* SrZn2InGa in I4mm, (100) surface, 6.6 Å film: r2SCAN theoretical E_g 0.00 eV
* VF3 in Pm-3m, neutral F interstitial, 32-atom cell: PBEsol+DMFT largest screened d-shell local moment in the paramagnetic phase 1.824 μB, largest instantaneous d-shell moment m_inst 1.992 μB
* LaSc3O6 in R3, Lu substituting for La, 1 in 4: MS0 theoretical largest E_g near the Fermi energy 4.938 eV, theoretical energy of the lowest unoccupied state relative to the highest occupied state 4.938 eV
* tetragonal Rh4Co(110) surface in #87, 4.2 Å film: r2SCAN density of electronic states g(E) within roughly 0.2 eV on either side of the Fermi level 0.978 states/eV per atom, spin polarisation in the vicinity of the Fermi level -37.77 %, highest spin magnetic moment among all atomic sites 2.317 μB
* MnGaGe in I4/mmm: PBEsol+DMFT largest screened d-shell local moment in the paramagnetic phase 2.369 μB, largest instantaneous d-shell moment m_inst 2.878 μB
* BaPtIn2 in Cmcm, (001) surface, 12.0 Å film: r2SCAN surface energy σ 0.79 J m⁻²
* monoclinic Ga3AlN3As in #6, Sn-on-Ga substitution (site 4 of 6), 1 in 12: r2SCAN a 8.263 Å, b lattice parameter 3.302 Å, lattice parameter c 8.330 Å, average nearest-neighbor distance at the 4-coordinate dopant site 2.470 Å, volume change per atom 4.607 %
* cubic Ni4AgS8(001) surface in #216, 9.6 Å film: r2SCAN electron work function 5.64 eV
* rhombohedral Y8GaSb3Te4 in #166: SOGGA density of electronic states g(E) within roughly 0.4 eV on either side of the Fermi level 0.327 states/eV per atom
* tetragonal Ir3RhIn4 in #139: PBEsol (remark: without LO-TO splitting) maximum zone-center phonon frequency (no LO-TO splitting) 196 cm⁻¹
* tetragonal Ti2CoPd(110) surface in #123, 9.9 Å film: r2SCAN (remark: doubtful) ⟨d_NN⟩ 2.555 Å, film thickness (nucleus to nucleus) 8.325 Å, closest atom–atom distance 2.435 Å
* cubic Fr2AgF6 in #225, neutral Fr vacancy, 36-atom cell: PBEsol (remark: doubtful: the average over energy may be far from the value at the Fermi level itself, and can even change the other way) density of electronic states g(E) within roughly 0.4 eV on either side of the Fermi level 0.624 states/eV per atom
* monoclinic ordered Sn0.6Ge0.4S0.4Se1.6 in #8, 2D sheet, 1 layer: r²SCAN+D3(BJ) (remark: doubtful) valence band maximum below the vacuum level 6.18 eV
* Sn3As2Se6 in P-3, neutral As-on-Sn antisite (8-fold site), 33-atom cell: HSE06 theoretical largest E_g near the Fermi energy 0.245 eV, theoretical energy of the lowest unoccupied state relative to the highest occupied state 0.000 eV
* trigonal ordered ZnS0.125Se0.875 in #156, neutral Se vacancy (site 1 of 7), 48-atom cell, from the pure elements: PBEsol defect formation energy 3.55 eV
* MoO2Cl2, F-on-O substitution (site 2 of 2) in a sheet, 1 in 8: r2SCAN net spin magnetization integrated over the cell 1 μB
* orthorhombic TiMo2NbSe8 in #25: mBEEF (remark: doubtful: it includes the strain energy of another functional's geometry) formation enthalpy -0.71 eV per atom
* cubic Cs2RbGaF6 in #225, neutral Cs-on-Rb antisite defect, 40-atom cell, from the pure elements: r²SCAN+D3(BJ) defect formation energy 0.48 eV
* cubic Ra2CaPtO6 in #225, neutral O interstitial, 40-atom cell, from the pure elements: r2SCAN defect formation energy 3.26 eV
* cubic MgPtAgGa(110) surface in #216, 11.1 Å film: HISS density of electronic states g(E) within roughly 0.2 eV on either side of the Fermi level 0.260 states/eV per atom
* rhombohedral Ti6GaC(11-20) surface in #148, 3.9 Å film: PBEsol density of electronic states g(E) within roughly 0.2 eV on either side of the Fermi level 1.235 states/eV per atom
* Ge2SSe3 in Cm, As substituting for Se (site 3 of 3), 16.7% As: HSE06+D3(BJ) theoretical largest E_g near the Fermi energy 1.347 eV, theoretical energy of the lowest unoccupied state relative to the highest occupied state 1.347 eV, net spin magnetization integrated over the cell 1 μB, highest spin magnetic moment among all atomic sites 0.404 μB
* monoclinic Nb4Pd3Pt9 in #8: BEEF-vdW volume 16.1 A^3/atom
* tetragonal YRhPO(100) surface in #129, 11.7 Å film: r2SCAN density of electronic states g(E) within roughly 0.2 eV on either side of the Fermi level 0.213 states/eV per atom